{"compound": "CrFeBa2O8", "space_group": "P2_1/m, No. 11", "system": "neutral vacant O site", "method": "r²SCAN+U", "change of the net moment by a vacancy [μB]": 0.00}